Formula, Space group, Functional, Result
tetragonal Nb2FeCoIr2Zn2, P-4m2, r²SCAN, "sizes of spin moments (with spin-orbit coupling, Fe) 2.49 μB; sizes of spin moments (with spin-orbit coupling, Co) 1.58 μB; sizes of spin moments (with spin-orbit coupling, Ir) 0.14 μB"
monoclinic PbPu2Cl8, C2/m, r2SCAN+rVV10, "sizes of spin moments (with spin-orbit coupling, Pu) 4.50 μB"
Ba3Bi2MnO9, P-3m1, r2SCAN+U, "sizes of spin moments (with spin-orbit coupling, Mn) 3.27 μB"
cubic Ti3Sn, Pm-3m, r²SCAN, "sizes of spin moments (with spin-orbit coupling, Ti) 1.07 μB; net spin moment (with spin-orbit coupling) 3.99 μB per formula unit"
monoclinic Sr2InNpO6, P2_1/c, r2SCAN+U, "sizes of spin moments (with spin-orbit coupling, Np) 1.71 μB"
monoclinic CoAlTeO6, C2/c, r2SCAN+U, "sizes of spin moments (with spin-orbit coupling, Co) 3.08 μB"
monoclinic FeUI6, C2/m, r2SCAN+U+rVV10, "sizes of spin moments (with spin-orbit coupling, Fe) 3.64 μB; sizes of spin moments (with spin-orbit coupling, U) 1.96 μB"
Mg4TiPt5, P4/mmm, r²SCAN, "sizes of spin moments (with spin-orbit coupling, Ti) 0.57 μB; net spin moment (with spin-orbit coupling) 0.78 μB per formula unit"